DFT results

We ran PBE+D3(BJ) on NiO2 (space group Cmcm) and found that its density of states within about 0.2 eV of the Fermi energy is 0.593 states/eV per atom.
When Hf2WMoN4 (space group C2/m) is calculated with AM05, the density of states within about 0.2 eV of the Fermi energy is 0.250 states/eV per atom.